Compound	Symmetry	Theory	Remark	Mixing energy relative to SiC and SiGe in the F-43m structure [meV per atom]
Si4Ge3C	P-43m	LDA	doubtful: it includes the strain energy of another functional's geometry	266.0